| Formula | Case | Functional | Remark | E_ads before reaction (negative = bound) [eV] | E(separated products) − E(separated reactants) [eV] | Reaction energy ΔE at the best site sampled, with reactants and products at infinite separation [eV] | Energy of the adsorbed products relative to the separated reactants, prior to desorption [eV] | Desorption energy of the gas-phase product [eV] |
|---|---|---|---|---|---|---|---|---|
| OH-terminated α-cristobalite SiO2(101) with 4.9 OH nm⁻² as single silanols | reaction Si-O-H* + SiH(NMe2)3 → Si-O-SiH(NMe2)2* + HNMe2 (next cycle's ligand exchange; following O-H* + SiCl4 → O-SiCl3* + HCl and then O-SiCl3* + H2O → O-SiCl2(OH)* + HCl and then O-SiCl2(OH)* + H2O → O-SiCl(OH)2* + HCl and then O-SiCl(OH)2* + H2O → O-Si(OH)3* + HCl; the grafted Si is bonded to one O of the surface), simulation box cross-sectional area: 1.63 nm2 | RPBE//r²SCAN+rVV10 | not checked against measurements | 0.34 | -0.51 | -0.67 | -0.38 | -0.13 |